{"compound": "C12H10Cl2N2O4Pd", "space_group": "P-1", "method": "r2SCAN+rVV10", "elastic constant (C11) [GPa]": 16.2, "elastic constant (C12) [GPa]": 10.0, "elastic constant (C13) [GPa]": 8.7, "elastic constant (C22) [GPa]": 42.0, "elastic constant (C23) [GPa]": 44.4, "elastic constant (C33) [GPa]": 52.8}
{"compound": "Mn3P4", "space_group": "C2/m", "method": "r2SCAN", "plasma frequency [eV]": 2.78, "rms Fermi velocity [×10⁵ m/s]": 3.60, "resistivity times mean free path [×10⁻¹⁶ Ω m²]": 24.3, "lowest plasma frequency [eV]": 2.19, "highest plasma frequency [eV]": 3.28, "resistivity times mean free path along best axis [×10⁻¹⁶ Ω m²]": 16.9}